First-principles data

Q: What does HSE06 on r²SCAN geometries give for an O atom (bonded to 1 In and 3 Zn at 1.93 to 2.21 Å) in a-InGaZnO4 at a low density of 5.24 g/cm³ (defect-free, quenched sample 1) (remark: such values missed their lab check; a learned potential made the glass)?
A: The C_Q (e²qQ/h) of ¹⁷O is 2.02 MHz.